{"formula": "rhombohedral BFO", "sg": "R3c, no. 161", "case": "(0001) in-plane biaxial strain of -1%", "xc": "SCAN+rVV10", "net magnetic moment [μB per atom]": 0.00, "experimental value": "BiFeO3 (perovskite): saturation moment per atom 0.01 μB (in a saturating field, 5 K, weak ferromagnetism of canted antiferromagnet, epitaxial film, SQUID magnetometry)"}